First-principles data

Formula; Symmetry; Functional; Net magnetic moment [μB per atom]
Ba2 In1 O6 Pa1; #87; r²SCANh; 0.00
B1 Pd1 Zr1; #63; r²SCAN; 0.00